Computed values

1. UOs2Si2 (space group I4/mmm): GGA-PBEsol formation energy -0.48 eV/atom